Simulation summary

r2SCAN+rVV10 predicts that the (103) facet of orthorhombic La₃Sb₂S in Fddd, orthorhombic has an E_surf of 0.68 J m⁻².
DFT-r2SCAN predicts that Cd3BeS4 in I-42m has a shear elastic modulus of 25 GPa and an elastic modulus (E) of 66 GPa.
r2SCAN+rVV10 predicts that the (0001) facet of trigonal CdMn₂Cl₆ in P3̄1m, trigonal has an IP of 6.93 eV.
DFT-r2SCAN predicts that orthorhombic Mn₂Fe₃Ga₃ in Pmmm, orthorhombic has a volume per atom of 12.9 Å3/atom.